With r2SCAN on HSE06 geometries, we obtain for a substitutional Sr impurity at the Ga site in monoclinic Ga<sub>2</sub>O<sub>3</sub> (charge 0, spin 1/2, on the Ga site with 6 O at a mean 2.00 Å, about C1 symmetry, nucleus: O with 2 Ga at 1.90 to 2.09 Å and 1 Sr at 2.39 Å, with the most spin) (remark: a lower, rearranged state exists; in a test radical the isotropic part was over 25% off the all-electron value) a ¹⁷O isotropic hyperfine coupling constant of -108 MHz and a uniaxial hyperfine constant b of the oxygen-17 nucleus (A∥ = a + 2b) of -90.2 MHz.
With PBEsol on HSE06 geometries, we obtain for a substitutional Re impurity at the Ti site in antiferrodistortive SrTiO<sub>3</sub> (charge +1, spin 1, about C1 symmetry, nucleus: O with 1 Ti at 1.97 Å, 1 Re at 1.98 Å and 2 Sr at 2.72 to 2.73 Å, 1.98 Å from the atom with the most spin) (remark: some of the distortion may be the host's own) a ¹⁷O isotropic hyperfine coupling constant of 0.99 MHz, a uniaxial hyperfine constant b of the oxygen-17 nucleus (A∥ = a + 2b) of 3.26 MHz, a ¹⁷O quadrupole coupling constant of -2.76 MHz and an integrated spin magnetization in the atom's Voronoi volume of 0.102 electrons.
With DD-PBE0 on HSE06 geometries, we obtain for the complex formed by a substitutional Al impurity at the La site and a substitutional Y impurity at the La site in hexagonal La<sub>2</sub>O<sub>3</sub> (P-3m1) (charge +1, spin 1/2, about C1 symmetry, nucleus: O with 1 O at 2.47 Å, 1 Y at 2.47 Å and 4 La at 2.58 to 3.17 Å, with the most spin) (remark: a lower, rearranged state exists) a ¹⁷O isotropic hyperfine coupling constant of -40.6 MHz, a uniaxial hyperfine constant b of the oxygen-17 nucleus (A∥ = a + 2b) of -113 MHz, a ¹⁷O quadrupole coupling constant of -13.3 MHz and an integrated spin magnetization in the atom's Voronoi volume of 0.767 electrons.
With HSE, we obtain for the complex formed by a substitutional Sc impurity at the Hf site and a substitutional Si impurity at the Hf site in ordered Hf<sub>0.5</sub>Zr<sub>0.5</sub>O<sub>2</sub> (Pc) (polar orthorhombic phase, Hf and Zr in alternate (001) planes, charge 0, spin 1/2, about C1 symmetry, nucleus: O with 1 Si at 1.76 Å, 1 Zr at 2.50 Å and 1 Sc at 2.80 Å, with the most spin) (remark: a lower, rearranged state exists) a ¹⁷O isotropic hyperfine coupling constant of -49.8 MHz, a uniaxial hyperfine constant b of the oxygen-17 nucleus (A∥ = a + 2b) of -114 MHz, a ¹⁷O quadrupole coupling constant of -11.3 MHz, a η<sub>EFG</sub> of 0.80, an integrated spin magnetization in the atom's Voronoi volume of 0.732 electrons and an integrated s spin density inside the atomic PAW sphere of 0.012 electrons.
Calculations on the complex formed by a substitutional C impurity at the O site and a substitutional Ti impurity at the Hf site in HfO<sub>2</sub> (Pca2<sub>1</sub>) (charge +1, spin 1/2, on the O site with 3 Hf at a mean 2.10 Å, about C1 symmetry, nucleus: O with 1 C at 1.41 Å, 2 Hf at 2.18 to 2.42 Å and 1 Ti at 2.20 Å, 1.41 Å from the atom with the most spin) with HSE (remark: this charge is never the stable one; the electron may be partly the host's own) yield a ¹⁷O isotropic hyperfine coupling constant of -9.07 MHz, a uniaxial hyperfine constant b of the oxygen-17 nucleus (A∥ = a + 2b) of -14.2 MHz, a ¹⁷O quadrupole coupling constant of -6.53 MHz, a η<sub>EFG</sub> of 0.30, an integrated spin magnetization in the atom's Voronoi volume of 0.087 electrons and an integrated s spin density inside the atomic PAW sphere of 0.001 electrons.
Calculations on a substitutional Ir impurity at the Zr site in monoclinic ZrO<sub>2</sub> (P2<sub>1</sub>/c) (charge +3, spin 2, about C1 symmetry, nucleus: O with 1 Ir at 1.94 Å and 3 Zr at 2.31 to 2.76 Å, 1.94 Å from the atom with the most spin) with r2SCAN on HSE06 geometries (remark: in a test radical the isotropic part was over 25% off the all-electron value) yield a ¹⁷O isotropic hyperfine coupling constant of -11.3 MHz and a uniaxial hyperfine constant b of the oxygen-17 nucleus (A∥ = a + 2b) of -5.86 MHz.
Calculations on a substitutional Mg impurity at the Al site in theta-Al<sub>2</sub>O<sub>3</sub> (charge 0, spin 1/2, on the Al site with 6 O at a mean 1.93 Å, about C1 symmetry, nucleus: O with 3 Al at 1.77 to 1.87 Å, 2.64 Å from the atom with the most spin) with DD-PBE0 on HSE06 geometries (remark: HSE06, which gave the structure, may spread the hole too far) yield a ¹⁷O isotropic hyperfine coupling constant of -10.0 MHz, a uniaxial hyperfine constant b of the oxygen-17 nucleus (A∥ = a + 2b) of -7.61 MHz, a ¹⁷O quadrupole coupling constant of 4.01 MHz and an integrated spin magnetization in the atom's Voronoi volume of 0.040 electrons.
With DD-PBE0 on HSE06 geometries, we obtain for the complex formed by a substitutional B impurity at the Mg site and a substitutional B impurity at the Mg site in MgO (Fm-3m) (charge +1, spin 1/2, about C2 symmetry, nucleus: O with 1 B at 1.49 Å and 5 Mg at 2.10 to 2.41 Å, 1.49 Å from the atom with the most spin, mean of 2 alike) (remark: this charge is never the stable one) a ¹⁷O isotropic hyperfine coupling constant of -25.3 MHz, a uniaxial hyperfine constant b of the oxygen-17 nucleus (A∥ = a + 2b) of -10.6 MHz, a ¹⁷O quadrupole coupling constant of -4.56 MHz and an integrated spin magnetization in the atom's Voronoi volume of 0.059 electrons.
With HSE, we obtain for the complex formed by a Si-on-Hf antisite and a Si-on-Hf antisite in HfSiO<sub>4</sub> (I4<sub>1</sub>/amd) (charge -1, spin 1/2, about C1 symmetry, nucleus: O with 2 Si at 1.66 to 1.67 Å and 1 Hf at 2.31 Å, 1.67 Å from the atom with the most spin) (remark: this charge is never the stable one) a ¹⁷O isotropic hyperfine coupling constant of -37.6 MHz, a uniaxial hyperfine constant b of the oxygen-17 nucleus (A∥ = a + 2b) of -6.30 MHz, a ¹⁷O quadrupole coupling constant of -4.84 MHz, a η<sub>EFG</sub> of 0.53, an integrated spin magnetization in the atom's Voronoi volume of 0.037 electrons and an integrated s spin density inside the atomic PAW sphere of 0.004 electrons.
Calculations on S on O's site next to a vacancy of O in wurtzite ZnO (P63mc) (charge +1, spin 1/2, about Cs symmetry, nucleus: O with 4 Zn at 1.94 to 1.99 Å, 4.73 Å from the atom with the most spin, mean of 2 alike) with PBEsol on HSE06 geometries (remark: this charge is never the stable one) yield a ¹⁷O isotropic hyperfine coupling constant of -13.2 MHz, a uniaxial hyperfine constant b of the oxygen-17 nucleus (A∥ = a + 2b) of -3.21 MHz, a ¹⁷O quadrupole coupling constant of -0.83 MHz and an integrated spin magnetization in the atom's Voronoi volume of 0.022 electrons.
Calculations on the complex formed by a substitutional Hf impurity at the Si site and an O self-interstitial in quartz (SiO<sub>2</sub>) (P3<sub>2</sub>21) (charge +2, spin 1, about C1 symmetry, nucleus: O with 1 O at 1.22 Å, part of the defect and with the most spin) with PBEsol on HSE06 geometries yield a ¹⁷O isotropic hyperfine coupling constant of -13.6 MHz, a uniaxial hyperfine constant b of the oxygen-17 nucleus (A∥ = a + 2b) of 49.7 MHz, a ¹⁷O quadrupole coupling constant of -8.94 MHz and an integrated spin magnetization in the atom's Voronoi volume of 1.081 electrons.
Calculations on the complex formed by a substitutional Zr impurity at the In site and an O self-interstitial in bixbyite In<sub>2</sub>O<sub>3</sub> (Ia-3) (charge 0, spin 1/2, on the In site with 6 O at a mean 2.19 Å, about C1 symmetry, nucleus: O with 3 In at 2.11 to 2.23 Å and 1 Zr at 2.18 Å, 2.49 Å from the atom with the most spin) with DD-PBE0 on HSE06 geometries (remark: this charge is never the stable one) yield a ¹⁷O isotropic hyperfine coupling constant of -6.92 MHz, a uniaxial hyperfine constant b of the oxygen-17 nucleus (A∥ = a + 2b) of -4.43 MHz and an integrated spin magnetization in the atom's Voronoi volume of 0.023 electrons.
With PBEsol on HSE06 geometries, we obtain for the complex formed by a substitutional Mg impurity at the B site and a substitutional O impurity at the N site in h-BN (at the measured lattice, charge -1, spin 1/2, about Cs symmetry, nucleus: O with 2 B at 1.40 to 1.41 Å and 1 Mg at 2.01 Å, part of the defect, 3.48 Å from the atom with the most spin) a ¹⁷O isotropic hyperfine coupling constant of -29.5 MHz, a uniaxial hyperfine constant b of the oxygen-17 nucleus (A∥ = a + 2b) of -3.95 MHz, a ¹⁷O quadrupole coupling constant of -5.56 MHz and an integrated spin magnetization in the atom's Voronoi volume of 0.035 electrons.
With PBEsol on HSE06 geometries, we obtain for a substitutional La impurity at the Zr site in zircon (ZrSiO<sub>4</sub>) (charge 0, spin 1/2, about C1 symmetry, nucleus: O with 1 Si at 1.64 Å and 2 Zr at 2.14 to 2.28 Å, 2.72 Å from the atom with the most spin) (remark: the defect's images may have set the spin's place) a ¹⁷O isotropic hyperfine coupling constant of -4.19 MHz, a uniaxial hyperfine constant b of the oxygen-17 nucleus (A∥ = a + 2b) of -2.51 MHz, a ¹⁷O quadrupole coupling constant of 2.91 MHz and an integrated spin magnetization in the atom's Voronoi volume of 0.014 electrons.
With PBEsol on HSE06 geometries, we obtain for the complex formed by a substitutional N dopant and a substitutional O dopant in cubic diamond (C) (charge 0, spin 1/2, about Cs symmetry, nucleus: O with 2 C at 1.39 Å, part of the defect, 2.01 Å from the atom with the most spin) a ¹⁷O isotropic hyperfine coupling constant of -212 MHz, a uniaxial hyperfine constant b of the oxygen-17 nucleus (A∥ = a + 2b) of -14.5 MHz, a ¹⁷O quadrupole coupling constant of -12.0 MHz and an integrated spin magnetization in the atom's Voronoi volume of 0.106 electrons.
Calculations on the complex formed by a substitutional Si impurity at the Y site and a substitutional Zr impurity at the Y site in bixbyite Y<sub>2</sub>O<sub>3</sub> (charge +1, spin 1/2, on the Y site with 6 O at a mean 2.28 Å and the Y site with 6 O at a mean 2.28 Å, about C1 symmetry, nucleus: O with 1 Si at 1.66 Å, 2 Y at 2.49 to 2.66 Å and 1 Zr at 2.76 Å, 2.76 Å from the atom with the most spin) with HSE (remark: this charge is never the stable one) yield a ¹⁷O isotropic hyperfine coupling constant of -39.2 MHz, a uniaxial hyperfine constant b of the oxygen-17 nucleus (A∥ = a + 2b) of -2.25 MHz, a ¹⁷O quadrupole coupling constant of -4.10 MHz, a η<sub>EFG</sub> of 0.36, an integrated spin magnetization in the atom's Voronoi volume of 0.059 electrons and an integrated s spin density inside the atomic PAW sphere of 0.004 electrons.